Computed values

Zn2SnGe2O8 (No. 12) by MACE-MPA-0+D3(BJ) (machine-learned potential) (remark: doubtful: the cell and its end members may not have kept one structure) -> mixing enthalpy with respect to C2/m Zn2Ge3O8 and C2/m Zn2Sn3O8 27.63 meV/atom
Zn2Sn2GeO8 (No. 5) by rigid-ion Morse (force field) (remark: doubtful: the cell and its end members may not have kept one structure) -> mixing enthalpy with respect to C2/m Zn2Ge3O8 and C2/m Zn2Sn3O8 19.23 meV/atom